* gallium nitride (space group P6<sub>3</sub>mc), wurtzite structure, in biaxial tension in (11-20), equal strains in the plane, free along its normal: PBEsol mean in-plane true stress σ<sub>∥</sub> (biaxial ε = 0.8%) 3.03 GPa, mean in-plane true stress σ<sub>∥</sub> (biaxial ε = 2%) 7.47 GPa, mean in-plane true stress σ<sub>∥</sub> (biaxial ε = 4%) 14.3 GPa, mean in-plane true stress σ<sub>∥</sub> (biaxial ε = 6%) 20.3 GPa, mean in-plane true stress σ<sub>∥</sub> (biaxial ε = 8%) 25.2 GPa, mean in-plane true stress σ<sub>∥</sub> (biaxial ε = 10%) 29.0 GPa
* copper (space group Fm-3m), in biaxial tension in (111), equal strains in the plane, free along its normal: RPBE mean in-plane true stress σ<sub>∥</sub> (biaxial ε = 0.8%) 1.79 GPa, mean in-plane true stress σ<sub>∥</sub> (biaxial ε = 2%) 4.15 GPa, mean in-plane true stress σ<sub>∥</sub> (biaxial ε = 4%) 7.20 GPa, mean in-plane true stress σ<sub>∥</sub> (biaxial ε = 6%) 9.35 GPa, mean in-plane true stress σ<sub>∥</sub> (biaxial ε = 8%) 10.9 GPa, mean in-plane true stress σ<sub>∥</sub> (biaxial ε = 10%) 11.9 GPa
* lithium niobate (space group R3c), LiNbO3-type structure, in biaxial tension in (10-10), equal strains in the plane, free along its normal: r2SCAN mean in-plane true stress σ<sub>∥</sub> (biaxial ε = 6.9%) 10.2 GPa, mean in-plane true stress σ<sub>∥</sub> (biaxial ε = 8%) 10.1 GPa, mean in-plane true stress σ<sub>∥</sub> (biaxial ε = 10%) 9.01 GPa
* molybdenum (space group Im-3m), in biaxial tension in (111), equal strains in the plane, free along its normal: r2SCAN (remark: past the first instability in r2SCAN) mean in-plane true stress σ<sub>∥</sub> (biaxial ε = 6%) 21.8 GPa, mean in-plane true stress σ<sub>∥</sub> (biaxial ε = 8%) 27.3 GPa, mean in-plane true stress σ<sub>∥</sub> (biaxial ε = 10%) 31.8 GPa, mean in-plane true stress σ<sub>∥</sub> (biaxial ε = 12%) 35.3 GPa, mean in-plane true stress σ<sub>∥</sub> (biaxial ε = 14%) 37.8 GPa, mean in-plane true stress σ<sub>∥</sub> (biaxial ε = 16%) 39.2 GPa
* iridium (space group Fm-3m), in biaxial tension in (100), equal strains in the plane, free along its normal: PBEsol (remark: past the first instability in r2SCAN) mean in-plane true stress σ<sub>∥</sub> (biaxial ε = 14%) -41.7 GPa
* carbon (space group Fd-3m), in biaxial tension in (100), equal strains in the plane, free along its normal: r2SCAN mean in-plane true stress σ<sub>∥</sub> (biaxial ε = 24%) 115.1 GPa, mean in-plane true stress σ<sub>∥</sub> (biaxial ε = 26%) 115.2 GPa, mean in-plane true stress σ<sub>∥</sub> (biaxial ε = 28%) 114.8 GPa, mean in-plane true stress σ<sub>∥</sub> (biaxial ε = 30%) 113.5 GPa, mean in-plane true stress σ<sub>∥</sub> (biaxial ε = 32%) 111.9 GPa
* Si (space group Fd-3m), in biaxial tension in (111), equal strains in the plane, free along its normal: PBEsol mean in-plane true stress σ<sub>∥</sub> (biaxial ε = 24%) 17.4 GPa
* tungsten disilicide (space group I4/mmm), C11b structure, in biaxial tension in (110), equal strains in the plane, free along its normal: PBEsol (remark: past the first instability in r2SCAN) mean in-plane true stress σ<sub>∥</sub> (biaxial ε = 18%) 34.6 GPa